Relaxed structures from a DFT study of Hf at the coincidence interface of Mo(110) with O-terminated α-quartz SiO2(0001)

They can include metastable forms and reference structures, such as a clean host or a free molecule. Learned potentials proposed many of the starting structures, and made any amorphous part.

A periodic cell (HfMo100O72Si30), relaxed in r2SCAN with the first 35 atoms held:
203
Lattice="-5.4572 7.7176 0 -11.8239 -5.1451 0 0.0711 -0.8247 23.7967" pbc="T T T"
Mo -11.497 -1.322 0.016
Mo -6.066 6.372 0.036
Mo -10.755 -3.882 0.142
Mo -14.227 -1.244 0.085
Mo -3.311 -1.147 0.101
Mo -9.755 1.146 0.109
Mo -10.728 4.047 0.104
Mo -8.928 -1.288 0.152
Mo -15.163 1.236 0.177
Mo -4.249 1.394 0.173
Mo -5.194 3.97 0.153
Si -12.531 -2.792 21.05
Si -7.523 -2.19 21.165
Si -2.848 -1.933 21.163
Si -14.877 1.474 21.179
Si -10.098 1.715 21.177
Si -5.642 1.717 21.191
O -11.284 -2.181 21.86
O -13.486 1.748 22.001
O -7.02 1.66 22.048
O -8.462 -3.113 22.134
O -4.182 -2.129 22.053
O -1.855 1.932 22.136
O -6.837 -1.115 22.19
O -10.925 0.724 22.181
O -9.459 2.805 22.216
O -1.784 -1.354 22.317
O -4.506 1.902 22.337
O -16.039 1.476 22.351
Mo -13.236 3.101 23.634
Mo -7.103 0.399 23.694
Mo -1.542 0.508 23.728
Mo -12.432 0.595 23.664
Mo -7.851 2.904 23.659
Mo -5.852 -2.061 23.792
Mo -11.587 2.62 2.142
Mo -11.583 -5.106 2.209
Mo -9.726 -2.566 2.225
Mo -7.021 -2.51 2.249
Mo -13.323 0.015 2.229
Mo -10.668 0.044 2.243
Mo -7.891 -0.004 2.247
Mo -5.204 0.037 2.208
Mo -14.248 2.589 2.198
Mo -8.795 2.592 2.157
Mo -6.121 2.617 2.204
Mo -3.34 2.594 2.225
Mo -9.716 5.157 2.214
Mo -7.019 5.182 2.21
Mo -12.47 -2.543 2.255
Mo -2.43 0.029 2.281
Mo -4.252 5.176 2.263
Mo -6.085 -1.274 4.445
Mo -9.745 1.321 4.438
Mo -13.359 3.883 4.449
Mo -10.626 3.881 4.434
Mo -7.916 3.88 4.445
Mo -10.633 -3.837 4.47
Mo -14.27 -1.255 4.483
Mo -11.548 -1.276 4.479
Mo -3.369 -1.255 4.464
Mo -8.836 -1.241 4.465
Mo -15.183 1.315 4.46
Mo -12.451 1.321 4.459
Mo -7.008 1.312 4.451
Mo -4.276 1.312 4.474
Mo -1.545 1.314 4.464
Mo -5.185 3.873 4.463
Mo -6.088 6.444 4.469
Mo -11.547 -5.104 6.68
Mo -9.734 -2.551 6.692
Mo -12.448 -2.547 6.698
Mo -7.001 -2.546 6.671
Mo -13.369 0.004 6.688
Mo -10.653 0.029 6.698
Mo -7.915 0.02 6.664
Mo -5.183 0.039 6.686
Mo -2.435 0.022 6.686
Mo -14.283 2.601 6.686
Mo -11.559 2.598 6.684
Mo -8.828 2.604 6.671
Mo -6.093 2.607 6.682
Mo -3.362 2.595 6.692
Mo -9.736 5.168 6.68
Mo -6.991 5.169 6.685
Mo -4.271 5.169 6.688
Mo -10.628 -3.814 8.928
Mo -6.088 -1.283 8.908
Mo -3.376 -1.275 8.898
Mo -14.265 -1.247 8.914
Mo -8.876 -1.236 8.904
Mo -15.186 1.329 8.889
Mo -12.46 1.325 8.878
Mo -9.735 1.313 8.915
Mo -7.033 1.334 8.888
Mo -4.221 1.281 8.896
Mo -13.386 3.887 8.942
Mo -10.627 3.879 8.941
Mo -7.939 3.901 8.924
Mo -6.085 6.453 8.866
Mo -11.571 -1.266 9.029
Mo -1.527 1.306 8.991
Mo -5.154 3.874 8.969
Mo -11.551 2.494 10.936
Mo -7.027 5.282 10.941
Mo -11.495 -5.143 11.041
Mo -7.914 -0.008 10.959
Mo -5.226 0.077 10.956
Mo -6.09 2.418 10.998
Mo -7.132 -2.382 11.099
Mo -2.322 -0.084 11.141
Mo -13.43 0.118 11.059
Mo -14.245 2.621 11.134
Mo -4.317 5.28 11.147
Mo -9.593 -2.471 11.233
Mo -10.803 0.002 11.213
Hf -3.312 2.574 11.34
Mo -8.834 2.739 11.259
Mo -9.794 4.963 11.268
O -10.208 -4.101 12.519
O -4.105 -0.842 12.491
O -14.67 -0.9 12.573
O -8.96 0.808 12.573
O -12.738 2.757 12.689
O -7.238 2.843 12.717
O -5.825 5.038 12.678
O -5.893 -2.783 12.801
O -10.191 -1.372 12.888
O -12.413 0.085 12.87
O -0.62 0.078 12.854
O -2.946 1.327 12.905
Si -9.325 -0.283 13.745
Si -3.664 0.136 13.735
Si -11.945 3.723 13.724
Si -6.462 3.919 13.659
Si -11.16 -4.712 13.768
Si -13.515 -0.682 13.767
O -12.977 -2.092 14.287
O -15.713 1.788 14.308
O -5.269 3.16 14.44
O -8.021 -0.907 14.474
O -10.757 2.949 14.515
O -2.607 -0.622 14.672
O -4.895 0.596 14.667
O -7.547 -3.454 14.824
O -7.464 4.541 14.752
O -10.217 0.403 14.897
O -11.509 -3.927 15.136
O -14.136 -0.016 15.089
Si -5.382 1.914 15.462
Si -7.798 -2.06 15.597
Si -15.2 1.061 15.649
Si -10.53 1.801 15.636
Si -8.042 5.779 15.592
Si -12.499 -2.763 15.668
O -6.888 1.697 15.97
O -4.07 -2.333 16.053
O -4.648 5.538 16.39
O -9.112 -2.187 16.499
O -11.86 1.601 16.5
O -1.927 1.85 16.538
O -11.681 -1.761 16.634
O -6.55 -1.736 16.551
O -9.329 2.187 16.641
O -14.427 1.987 16.726
O -4.494 2.27 16.742
O -7.152 6.138 16.88
Si -5.116 -1.982 17.224
Si -7.862 1.903 17.24
Si -10.33 -1.909 17.508
Si -3.107 2.342 17.539
Si -5.682 6.058 17.525
Si -13.041 1.843 17.555
O -4.691 -0.612 17.954
O -11.565 -5.374 18.05
O -14.726 -1.299 18.076
O -7.788 0.562 18.147
O -7.436 3.164 18.155
O -10.549 4.516 18.285
O -10.105 -0.554 18.363
O -12.791 3.214 18.376
O -10.415 -3.124 18.546
O -13.078 0.616 18.601
O -3.228 1.38 18.823
O -5.755 5.078 18.793
Si -10.955 -4.464 19.226
Si -8.775 -0.164 19.207
Si -13.908 -0.588 19.277
Si -4.074 0.084 19.265
Si -11.521 3.677 19.267
Si -6.679 3.901 19.377
O -12.97 -1.696 19.95
O -8.189 -1.512 19.861
O -10.852 2.366 19.91
O -3.003 -0.865 19.986
O -15.192 2.568 20.036
O -5.658 2.941 20.154
O -12.139 -4.152 20.269
O -5.284 0.419 20.291
O -14.857 0.031 20.435
O -8.985 0.823 20.444
O -6.396 -3.133 20.535
O -7.752 4.441 20.46

A periodic cell (HfMo100O72Si30), relaxed in r2SCAN with the first 35 atoms held:
203
Lattice="-5.4572 7.7176 0 -11.8239 -5.1451 0 0.0711 -0.8247 23.7967" pbc="T T T"
Mo -11.497 -1.322 0.016
Mo -6.066 6.372 0.036
Mo -10.755 -3.882 0.142
Mo -14.227 -1.244 0.085
Mo -3.311 -1.147 0.101
Mo -9.755 1.146 0.109
Mo -10.728 4.047 0.104
Mo -8.928 -1.288 0.152
Mo -15.163 1.236 0.177
Mo -4.249 1.394 0.173
Mo -5.194 3.97 0.153
Si -12.531 -2.792 21.05
Si -7.523 -2.19 21.165
Si -2.848 -1.933 21.163
Si -14.877 1.474 21.179
Si -10.098 1.715 21.177
Si -5.642 1.717 21.191
O -11.284 -2.181 21.86
O -13.486 1.748 22.001
O -7.02 1.66 22.048
O -8.462 -3.113 22.134
O -4.182 -2.129 22.053
O -1.855 1.932 22.136
O -6.837 -1.115 22.19
O -10.925 0.724 22.181
O -9.459 2.805 22.216
O -1.784 -1.354 22.317
O -4.506 1.902 22.337
O -16.039 1.476 22.351
Mo -13.236 3.101 23.634
Mo -7.103 0.399 23.694
Mo -1.542 0.508 23.728
Mo -12.432 0.595 23.664
Mo -7.851 2.904 23.659
Mo -5.852 -2.061 23.792
Mo -11.585 2.62 2.143
Mo -11.58 -5.105 2.207
Mo -9.723 -2.566 2.225
Mo -7.018 -2.51 2.25
Mo -13.321 0.016 2.23
Mo -10.664 0.045 2.241
Mo -7.889 -0.005 2.248
Mo -5.2 0.036 2.207
Mo -14.249 2.587 2.199
Mo -8.793 2.592 2.155
Mo -6.118 2.616 2.204
Mo -3.336 2.595 2.223
Mo -9.714 5.158 2.214
Mo -7.017 5.182 2.209
Mo -12.466 -2.542 2.256
Mo -2.426 0.029 2.28
Mo -4.252 5.173 2.262
Mo -9.738 1.321 4.44
Mo -7.002 1.314 4.443
Mo -13.354 3.885 4.45
Mo -10.621 3.879 4.434
Mo -7.912 3.879 4.445
Mo -10.628 -3.835 4.474
Mo -14.266 -1.254 4.477
Mo -11.541 -1.276 4.478
Mo -6.079 -1.272 4.45
Mo -3.363 -1.255 4.462
Mo -8.83 -1.243 4.466
Mo -15.182 1.321 4.459
Mo -12.446 1.319 4.454
Mo -4.27 1.309 4.473
Mo -1.537 1.314 4.465
Mo -5.178 3.875 4.46
Mo -6.082 6.442 4.472
Mo -11.539 -5.093 6.69
Mo -7 -2.551 6.673
Mo -12.455 -2.538 6.696
Mo -9.72 -2.545 6.693
Mo -13.36 0.016 6.676
Mo -10.647 0.033 6.687
Mo -7.905 0.013 6.677
Mo -5.175 0.033 6.674
Mo -2.428 0.026 6.695
Mo -14.27 2.597 6.677
Mo -11.557 2.605 6.686
Mo -8.811 2.6 6.674
Mo -6.091 2.6 6.68
Mo -3.347 2.599 6.69
Mo -9.72 5.164 6.676
Mo -6.987 5.173 6.681
Mo -4.255 5.165 6.694
Mo -10.641 -3.837 8.9
Mo -14.275 -1.273 8.945
Mo -6.064 -1.291 8.898
Mo -3.355 -1.262 8.908
Mo -8.857 -1.232 8.905
Mo -15.175 1.299 8.887
Mo -12.462 1.318 8.867
Mo -9.706 1.327 8.902
Mo -7.004 1.333 8.902
Mo -4.208 1.281 8.889
Mo -10.613 3.871 8.919
Mo -7.923 3.889 8.945
Mo -5.155 3.889 8.93
Mo -6.082 6.448 8.87
Mo -11.563 -1.238 8.995
Mo -1.515 1.33 9.016
Mo -13.396 3.905 8.98
Mo -5.176 0.044 10.943
Mo -11.521 2.505 10.934
Mo -6.998 5.29 10.923
Mo -11.485 -5.172 11.031
Mo -7.859 -0.049 10.975
Mo -5.957 2.426 11.048
Mo -7.01 -2.378 11.069
Mo -13.4 0.111 11.078
Mo -4.279 5.167 11.119
Mo -2.275 0.06 11.176
Mo -10.722 0.192 11.166
Mo -14.226 2.514 11.157
Mo -3.504 2.529 11.213
Hf -9.82 -2.5 11.346
Mo -8.769 2.792 11.277
Mo -9.741 5.002 11.267
O -14.687 -0.978 12.506
O -4.085 -0.816 12.504
O -10.253 -4.158 12.581
O -8.976 0.809 12.556
O -12.715 2.826 12.655
O -7.192 2.823 12.732
O -5.795 5.025 12.651
O -5.836 -2.754 12.817
O -0.663 0.01 12.84
O -2.935 1.384 12.847
O -12.482 0.089 12.916
O -10.206 -1.344 12.972
Si -13.58 -0.758 13.744
Si -3.672 0.218 13.71
Si -11.92 3.764 13.722
Si -6.47 3.957 13.658
Si -11.228 -4.797 13.795
Si -9.318 -0.247 13.774
O -12.973 -2.142 14.265
O -15.78 1.702 14.324
O -8 -0.865 14.482
O -10.757 2.971 14.527
O -5.302 3.253 14.518
O -4.928 0.686 14.606
O -2.646 -0.515 14.707
O -7.518 4.635 14.669
O -7.542 -3.42 14.804
O -10.182 0.447 14.931
O -14.231 -0.135 15.081
O -11.572 -4.004 15.156
Si -5.413 1.958 15.473
Si -7.799 -2.035 15.591
Si -8.072 5.844 15.569
Si -12.523 -2.793 15.663
Si -15.238 0.981 15.658
Si -10.533 1.835 15.66
O -4.09 -2.3 16.038
O -6.923 1.723 15.967
O -4.678 5.495 16.437
O -9.123 -2.181 16.474
O -11.874 1.601 16.495
O -1.961 1.859 16.541
O -11.687 -1.792 16.617
O -6.566 -1.721 16.566
O -14.436 1.93 16.698
O -9.352 2.232 16.683
O -4.529 2.247 16.772
O -7.17 6.147 16.864
Si -5.127 -1.978 17.224
Si -7.879 1.918 17.252
Si -10.336 -1.919 17.494
Si -13.06 1.826 17.548
Si -5.714 6.064 17.54
Si -3.133 2.341 17.55
O -11.581 -5.366 18.043
O -4.698 -0.616 17.965
O -14.754 -1.302 18.091
O -7.805 0.566 18.141
O -7.433 3.169 18.17
O -10.568 4.506 18.268
O -10.113 -0.566 18.354
O -12.811 3.198 18.371
O -10.404 -3.133 18.534
O -13.085 0.602 18.597
O -3.23 1.377 18.835
O -5.801 5.113 18.829
Si -10.957 -4.465 19.22
Si -8.787 -0.169 19.202
Si -13.918 -0.595 19.281
Si -4.076 0.08 19.271
Si -11.536 3.668 19.258
Si -6.688 3.903 19.396
O -12.973 -1.701 19.946
O -8.195 -1.511 19.863
O -10.86 2.364 19.911
O -3 -0.873 19.981
O -15.196 2.558 20.027
O -5.654 2.945 20.157
O -12.135 -4.15 20.269
O -5.284 0.415 20.297
O -14.857 0.026 20.445
O -8.991 0.822 20.437
O -6.404 -3.133 20.523
O -7.765 4.424 20.483

A periodic cell (HfMo101O72Si30), relaxed in r2SCAN with the first 35 atoms held:
204
Lattice="-5.4572 7.7176 0 -11.8239 -5.1451 0 0.0711 -0.8247 23.7967" pbc="T T T"
Mo -11.497 -1.322 0.016
Mo -6.066 6.372 0.036
Mo -10.755 -3.882 0.142
Mo -14.227 -1.244 0.085
Mo -3.311 -1.147 0.101
Mo -9.755 1.146 0.109
Mo -10.728 4.047 0.104
Mo -8.928 -1.288 0.152
Mo -15.163 1.236 0.177
Mo -4.249 1.394 0.173
Mo -5.194 3.97 0.153
Si -12.531 -2.792 21.05
Si -7.523 -2.19 21.165
Si -2.848 -1.933 21.163
Si -14.877 1.474 21.179
Si -10.098 1.715 21.177
Si -5.642 1.717 21.191
O -11.284 -2.181 21.86
O -13.486 1.748 22.001
O -7.02 1.66 22.048
O -8.462 -3.113 22.134
O -4.182 -2.129 22.053
O -1.855 1.932 22.136
O -6.837 -1.115 22.19
O -10.925 0.724 22.181
O -9.459 2.805 22.216
O -1.784 -1.354 22.317
O -4.506 1.902 22.337
O -16.039 1.476 22.351
Mo -13.236 3.101 23.634
Mo -7.103 0.399 23.694
Mo -1.542 0.508 23.728
Mo -12.432 0.595 23.664
Mo -7.851 2.904 23.659
Mo -5.852 -2.061 23.792
Mo -11.578 2.631 2.139
Mo -8.786 2.603 2.147
Mo -11.572 -5.093 2.205
Mo -9.716 -2.555 2.222
Mo -12.457 -2.529 2.248
Mo -7.012 -2.5 2.244
Mo -13.312 0.027 2.224
Mo -7.884 0.006 2.24
Mo -5.196 0.048 2.2
Mo -10.657 0.056 2.239
Mo -14.24 2.597 2.191
Mo -6.11 2.628 2.199
Mo -3.327 2.607 2.218
Mo -9.705 5.169 2.205
Mo -7.009 5.192 2.201
Mo -2.417 0.042 2.274
Mo -4.244 5.186 2.256
Mo -6.065 -1.249 4.435
Mo -3.351 -1.231 4.439
Mo -15.161 1.339 4.448
Mo -12.432 1.339 4.449
Mo -9.728 1.342 4.424
Mo -6.992 1.335 4.434
Mo -13.338 3.907 4.44
Mo -10.606 3.9 4.418
Mo -7.901 3.903 4.428
Mo -5.162 3.897 4.447
Mo -10.612 -3.818 4.46
Mo -11.527 -1.255 4.473
Mo -14.251 -1.23 4.464
Mo -8.82 -1.222 4.453
Mo -4.255 1.336 4.455
Mo -1.525 1.338 4.452
Mo -6.063 6.465 4.458
Mo -6.977 -2.511 6.642
Mo -7.887 0.057 6.649
Mo -5.153 0.071 6.649
Mo -6.065 2.638 6.65
Mo -6.964 5.212 6.649
Mo -11.513 -5.064 6.663
Mo -12.42 -2.503 6.683
Mo -9.698 -2.512 6.688
Mo -13.329 0.051 6.676
Mo -10.617 0.063 6.689
Mo -2.401 0.067 6.665
Mo -14.248 2.635 6.674
Mo -11.523 2.633 6.668
Mo -8.788 2.638 6.658
Mo -3.32 2.639 6.674
Mo -9.703 5.204 6.658
Mo -4.229 5.201 6.674
Mo -4.188 1.344 8.841
Mo -6.045 6.505 8.842
Mo -10.584 -3.767 8.922
Mo -14.241 -1.224 8.931
Mo -8.822 -1.2 8.893
Mo -6.076 -1.222 8.866
Mo -3.33 -1.216 8.851
Mo -15.14 1.363 8.865
Mo -12.408 1.367 8.885
Mo -9.703 1.371 8.893
Mo -6.968 1.371 8.879
Mo -13.335 3.915 8.915
Mo -10.594 3.937 8.888
Mo -7.873 3.925 8.889
Mo -5.134 3.946 8.896
Mo -11.519 -1.208 9.006
Mo -1.489 1.362 8.975
Mo -5.124 0.066 10.905
Mo -6.992 5.377 10.928
Mo -11.384 -5.105 11.007
Mo -7.021 -2.437 11.013
Mo -13.42 0.159 11.022
Mo -7.976 0.151 10.958
Mo -5.964 2.492 11.018
Mo -11.43 2.574 10.999
Mo -9.563 5.244 11.05
Mo -2.215 0.155 11.131
Mo -14.181 2.642 11.123
Mo -8.806 2.825 11.118
Mo -4.255 5.259 11.099
Mo -9.542 -2.414 11.201
Mo -10.738 0.004 11.194
Mo -3.515 2.558 11.162
O -10.141 -4.046 12.521
O -14.714 -0.949 12.482
O -7.226 2.963 12.66
O -5.772 5.153 12.662
O -4.369 -0.916 12.826
O -12.411 -0.053 12.819
O -0.613 0.222 12.799
O -2.988 1.36 12.835
O -12.722 2.633 12.759
O -10.118 -1.279 12.894
O -8.127 0.497 13.131
O -6.286 -2.724 13.231
Hf -6.428 -0.724 13.299
Si -6.485 4.057 13.602
Si -11.145 -4.634 13.731
Si -13.586 -0.746 13.686
Si -3.649 0.237 13.741
Si -9.245 -0.393 13.902
Si -12.106 3.557 13.905
O -13.102 -2.13 14.327
O -15.779 1.828 14.309
O -5.059 0.69 14.54
O -5.35 3.294 14.481
O -10.794 2.907 14.61
O -7.509 4.734 14.645
O -8.1 -1.301 14.703
O -2.66 -0.402 14.819
O -14.186 0.004 14.982
O -10.122 0.375 14.983
O -11.45 -3.829 15.104
O -7.721 -3.848 15.105
Si -5.431 2.029 15.45
Si -15.228 1.059 15.607
Si -8.053 5.894 15.597
Si -12.488 -2.733 15.678
Si -10.523 1.757 15.713
Si -7.891 -2.445 15.869
O -4.076 -2.273 16.041
O -6.902 1.719 15.997
O -4.67 5.54 16.373
O -11.855 1.475 16.541
O -6.558 -1.979 16.616
O -11.665 -1.696 16.613
O -1.828 1.83 16.638
O -4.399 2.219 16.633
O -14.434 1.918 16.729
O -9.339 2.193 16.713
O -9.157 -2.391 16.793
O -7.158 6.154 16.898
Si -5.09 -2.066 17.272
Si -7.867 1.898 17.287
Si -3.078 2.318 17.542
Si -5.676 6.067 17.526
Si -10.434 -1.899 17.637
Si -13.054 1.791 17.56
O -4.77 -0.66 17.98
O -11.558 -5.365 18.056
O -14.76 -1.316 18.081
O -7.782 0.524 18.134
O -7.411 3.151 18.181
O -12.765 3.199 18.319
O -10.455 4.425 18.31
O -10.135 -0.508 18.395
O -13.104 0.6 18.639
O -10.64 -3.042 18.72
O -3.287 1.35 18.802
O -5.748 5.082 18.789
Si -8.781 -0.157 19.223
Si -11.022 -4.484 19.29
Si -13.943 -0.608 19.292
Si -4.116 0.055 19.27
Si -11.518 3.644 19.261
Si -6.658 3.907 19.398
O -12.998 -1.729 19.931
O -8.232 -1.512 19.878
O -10.91 2.327 19.929
O -3.026 -0.889 19.964
O -15.204 2.569 20.032
O -5.63 2.942 20.152
O -12.201 -4.223 20.346
O -5.312 0.409 20.293
O -14.884 0.022 20.445
O -8.959 0.876 20.42
O -6.407 -3.108 20.476
O -7.736 4.441 20.468

A periodic cell (HfMo100O72Si30), relaxed in r2SCAN with the first 35 atoms held:
203
Lattice="-5.4572 7.7176 0 -11.8239 -5.1451 0 0.0711 -0.8247 23.7967" pbc="T T T"
Mo -11.497 -1.322 0.016
Mo -6.066 6.372 0.036
Mo -10.755 -3.882 0.142
Mo -14.227 -1.244 0.085
Mo -3.311 -1.147 0.101
Mo -9.755 1.146 0.109
Mo -10.728 4.047 0.104
Mo -8.928 -1.288 0.152
Mo -15.163 1.236 0.177
Mo -4.249 1.394 0.173
Mo -5.194 3.97 0.153
Si -12.531 -2.792 21.05
Si -7.523 -2.19 21.165
Si -2.848 -1.933 21.163
Si -14.877 1.474 21.179
Si -10.098 1.715 21.177
Si -5.642 1.717 21.191
O -11.284 -2.181 21.86
O -13.486 1.748 22.001
O -7.02 1.66 22.048
O -8.462 -3.113 22.134
O -4.182 -2.129 22.053
O -1.855 1.932 22.136
O -6.837 -1.115 22.19
O -10.925 0.724 22.181
O -9.459 2.805 22.216
O -1.784 -1.354 22.317
O -4.506 1.902 22.337
O -16.039 1.476 22.351
Mo -13.236 3.101 23.634
Mo -7.103 0.399 23.694
Mo -1.542 0.508 23.728
Mo -12.432 0.595 23.664
Mo -7.851 2.904 23.659
Mo -5.852 -2.061 23.792
Mo -11.587 2.62 2.141
Mo -11.583 -5.104 2.208
Mo -9.727 -2.565 2.226
Mo -7.022 -2.512 2.249
Mo -13.323 0.015 2.23
Mo -10.669 0.044 2.242
Mo -7.891 -0.005 2.246
Mo -5.204 0.038 2.206
Mo -14.25 2.588 2.199
Mo -8.796 2.592 2.154
Mo -6.12 2.617 2.204
Mo -3.341 2.596 2.224
Mo -9.714 5.159 2.212
Mo -7.019 5.183 2.208
Mo -12.471 -2.543 2.253
Mo -2.429 0.031 2.282
Mo -4.253 5.177 2.263
Mo -6.08 -1.271 4.445
Mo -9.744 1.32 4.437
Mo -7.01 1.315 4.445
Mo -13.358 3.885 4.446
Mo -10.624 3.877 4.432
Mo -7.913 3.884 4.44
Mo -10.636 -3.834 4.473
Mo -14.269 -1.251 4.481
Mo -11.546 -1.273 4.482
Mo -3.369 -1.253 4.457
Mo -8.836 -1.243 4.46
Mo -15.188 1.321 4.458
Mo -12.451 1.317 4.458
Mo -4.273 1.315 4.472
Mo -1.546 1.316 4.463
Mo -5.187 3.877 4.463
Mo -6.085 6.447 4.472
Mo -11.555 -5.093 6.683
Mo -12.455 -2.532 6.712
Mo -9.726 -2.548 6.688
Mo -7.005 -2.549 6.657
Mo -13.373 0.022 6.679
Mo -10.645 0.025 6.694
Mo -7.911 0.016 6.661
Mo -5.182 0.036 6.667
Mo -2.438 0.031 6.695
Mo -14.281 2.601 6.683
Mo -11.558 2.594 6.673
Mo -8.824 2.596 6.673
Mo -6.099 2.606 6.672
Mo -3.357 2.601 6.696
Mo -9.725 5.16 6.675
Mo -7.004 5.177 6.681
Mo -4.265 5.169 6.692
Mo -10.627 -3.809 8.934
Mo -11.57 -1.274 8.95
Mo -6.073 -1.296 8.879
Mo -3.379 -1.255 8.903
Mo -8.862 -1.226 8.919
Mo -15.206 1.329 8.882
Mo -12.442 1.307 8.901
Mo -9.731 1.331 8.909
Mo -7.016 1.335 8.885
Mo -4.229 1.282 8.897
Mo -13.386 3.88 8.912
Mo -10.621 3.88 8.908
Mo -7.933 3.896 8.936
Mo -5.183 3.907 8.93
Mo -6.09 6.458 8.882
Mo -14.297 -1.264 8.953
Mo -1.537 1.32 9.016
Mo -5.239 -0.001 10.947
Mo -11.598 2.591 10.936
Mo -11.502 -5.128 11.022
Mo -7.803 -0.01 10.968
Mo -13.561 0.096 11.035
Mo -6.003 2.457 11.019
Mo -7.054 5.312 10.956
Mo -7.084 -2.451 11.062
Mo -4.322 5.19 11.135
Mo -2.272 0.084 11.18
Mo -3.566 2.517 11.211
Mo -14.249 2.572 11.152
Mo -8.867 2.632 11.216
Mo -9.737 5.018 11.213
Mo -9.529 -2.516 11.259
Hf -10.736 -0.014 11.437
O -10.205 -4.143 12.523
O -14.753 -0.98 12.528
O -4.165 -0.872 12.517
O -8.949 0.748 12.603
O -7.237 2.905 12.657
O -5.827 5.093 12.683
O -5.891 -2.916 12.756
O -12.419 -0.169 12.782
O -0.657 0.13 12.835
O -3.005 1.347 12.831
O -12.746 2.61 12.764
O -10.074 -1.456 13.019
Si -6.481 3.967 13.641
Si -13.596 -0.816 13.709
Si -3.707 0.164 13.699
Si -11.941 3.633 13.733
Si -11.186 -4.722 13.76
Si -9.207 -0.341 13.828
O -13.102 -2.198 14.325
O -15.783 1.748 14.297
O -5.31 3.208 14.45
O -7.876 -0.913 14.53
O -10.728 2.895 14.526
O -4.938 0.639 14.622
O -2.644 -0.555 14.668
O -7.512 4.59 14.701
O -7.509 -3.49 14.839
O -10.116 0.37 14.948
O -14.132 -0.016 14.995
O -11.502 -3.938 15.136
Si -5.387 1.945 15.452
Si -7.748 -2.107 15.631
Si -15.191 1.034 15.61
Si -8.046 5.829 15.568
Si -12.508 -2.8 15.692
Si -10.493 1.766 15.662
O -6.882 1.721 15.988
O -4.056 -2.309 16.066
O -4.605 5.504 16.403
O -9.108 -2.2 16.465
O -11.835 1.536 16.497
O -11.67 -1.757 16.598
O -6.544 -1.812 16.639
O -1.876 1.798 16.634
O -14.392 1.966 16.667
O -9.323 2.193 16.683
O -4.448 2.268 16.703
O -7.109 6.159 16.83
Si -5.082 -2.002 17.262
Si -7.85 1.905 17.262
Si -10.322 -1.912 17.48
Si -13.026 1.827 17.529
Si -5.655 6.053 17.509
Si -3.097 2.332 17.558
O -11.53 -5.384 18.041
O -4.684 -0.614 17.97
O -14.718 -1.301 18.074
O -7.767 0.555 18.154
O -7.428 3.165 18.174
O -10.088 -0.557 18.334
O -12.755 3.213 18.325
O -10.485 4.498 18.323
O -10.412 -3.123 18.523
O -13.089 0.626 18.603
O -5.763 5.087 18.786
O -3.267 1.402 18.857
Si -10.945 -4.459 19.218
Si -8.773 -0.167 19.202
Si -13.91 -0.584 19.278
Si -4.083 0.085 19.284
Si -11.511 3.668 19.26
Si -6.669 3.907 19.386
O -8.204 -1.513 19.869
O -10.876 2.352 19.92
O -12.971 -1.687 19.957
O -3 -0.859 19.992
O -15.185 2.579 20.042
O -5.646 2.945 20.158
O -12.137 -4.143 20.252
O -5.298 0.408 20.303
O -14.866 0.034 20.431
O -8.988 0.831 20.43
O -6.408 -3.132 20.516
O -7.743 4.442 20.469
